formula & space group & functional & mean atomic volume [Å^3/atom] \\
\hline
Fe$_{3}$GaO$_{6}$ & Pna2$_{1}$, #33 & DFT-r2SCAN & 10 \\